DFT results

orthorhombic Sb$_{2}$Te$_{3}$ [Fdd2, #43]; LDA; formation energy from the elements 0.0 eV per atom [experiment: Sb2Te3 (R-3m): formation enthalpy = -14 kcal/mol (reduced to 298 K from high-temperature data, EMF)]
cubic Co$_{4}$Nb$_{4}$SiGe$_{3}$ [P$\bar{4}$3m, #215]; revTPSS; formation energy from the elements -0.6 eV per atom
Ba2LaRhO6 [Fm-3m]; GGA-PBEsol; formation energy from the elements -2.3 eV per atom
tetragonal Ga$_{2}$Ca$_{2}$Sr [I4/mmm, #139]; r²SCAN; formation energy from the elements -0.3 eV per atom
monoclinic VZr$_{2}$Hf$_{2}$N$_{5}$ [C2/m, #12]; GGA-PBEsol; formation energy from the elements -1.7 eV per atom
tetragonal AlMo$_{2}$Ti$_{3}$ [P4/mmm, #123]; r²SCAN; formation energy from the elements -0.2 eV per atom
trigonal Al$_{2}$Cu$_{3}$NiHf$_{2}$ [P3m1, #156]; HSE06 (remark: doubtful: it includes the strain energy of another functional's geometry); formation energy from the elements -0.4 eV per atom
Zn3Mo2O9 [P21/m]; HSE06; formation energy from the elements -1.8 eV per atom
orthorhombic Al$_{3}$Co$_{3}$Nb$_{2}$TaLi$_{3}$ [Imm2, #44]; PET-OMat-S+D3(BJ) (machine-learned potential); formation energy from the elements -0.4 eV per atom
hexagonal ZrHf$_{5}$O$_{6}$ [P$\bar{6}$, #174]; GGA-PBEsol; formation energy from the elements -2.7 eV per atom
tetragonal InTe [I4/mcm]; rSCAN; formation energy from the elements -0.4 eV per atom [experiment: formation enthalpy = -17.2 kcal/mol, or -0.373 eV/atom (298 K)]
Ru3Ni [P-6m2]; HSE06 (remark: doubtful: it includes the strain energy of another functional's geometry); formation energy from the elements 0.1 eV per atom
trigonal NbHf$_{5}$C$_{3}$ [P31m, #157]; PET-OMat-S (machine-learned potential); formation energy from the elements -0.7 eV per atom
TaWS2Se2 [Cm]; rVV10; formation energy from the elements -0.8 eV per atom
BaSrAu6Ga4 [P6/mmm]; GGA-PBEsol; formation energy from the elements -0.5 eV per atom
tetragonal Ir$_{2}$LaB$_{2}$C [I4/mmm, #139]; MACE-MPA-0 (machine-learned potential); formation energy from the elements -0.6 eV per atom
tetragonal NiRh$_{4}$ [I4/m, #87]; r²SCAN; formation energy from the elements 0.0 eV per atom
andalusite-type Al$_{2}$GeO$_{5}$; OFR2 (remark: doubtful: it includes the strain energy of another functional's geometry); formation energy from the elements -2.6 eV per atom
rhombohedral NiFe$_{5}$Mn [R3m, #160]; MS0 (remark: doubtful: it includes the strain energy of another functional's geometry); formation energy from the elements 0.2 eV per atom
tetragonal SnZr$_{2}$Mg [I4/mmm, #139]; HSE06 (remark: doubtful: it includes the strain energy of another functional's geometry); formation energy from the elements -0.4 eV per atom
MgLa2Zn4Si3 [P-4m2]; vdW-DF2 (remark: doubtful: it includes the strain energy of another functional's geometry); formation energy from the elements -0.3 eV per atom
orthorhombic PuBr$_{3}$ [Cmcm, #63]; rVV10; formation energy from the elements -2.0 eV per atom [experiment: formation enthalpy = -187.7 kcal/mol (298 K)]
AlMo$_{2}$TiC$_{2}$ MAX phase; OFR2 (remark: doubtful: it includes the strain energy of another functional's geometry); formation energy from the elements -0.6 eV per atom
MgZn4O5 [R3m]; PBEsol+D3(BJ) (remark: doubtful: it includes the strain energy of another functional's geometry); formation energy from the elements -1.7 eV per atom